According to DFT (PBE), MnFe4Pt2Ni3 intermetallic [P4mm] has a net magnetic moment of 1.72 μB per atom.
At the SCAN level, Pd3Fe [Pm-3m] (on the lattice of Co3Fe) shows a net magnetic moment of 1.10 μB per atom. When unstrained Pd3Fe (Cu3Au type, Pm-3m) is measured, the saturation moment per atom is 1.1 μB (atomically ordered, low temperature).
At the DFT (r2SCAN) level, LiNi3F7 (lithium nickel fluoride) [C2/c] shows a net magnetic moment of 0.00 μB per atom.
According to DFT (PBEsol), Fe2IrNi intermetallic [P4/mmm] has a net magnetic moment of 1.87 μB per atom.